DFT results

r²SCAN predicts that β-Ga2O3 (C2/m) with V on 1.67% of the Ga sites (6.3×10²⁰ cm⁻³) (periodic array of neutral dopants, site beside 6 O, at the undoped r2SCAN lattice, no spin-orbit coupling) (remark: not checked against measurements) has a second-lowest minority-spin V d conduction-band level, mean energy above the VBM of 5.71 eV, a minimum of the second-lowest minority-spin V d-derived conduction-band level relative to the valence band maximum of 5.37 eV, an upper limit of the second-lowest minority-spin vanadium d level inside the conduction band, above the VBM of 6.80 eV, an occupied fraction of the second-lowest minority-spin V d-like level in the CB of 0.0 % and a V share of the second-lowest minority-spin V d level in the conduction band of 53 %.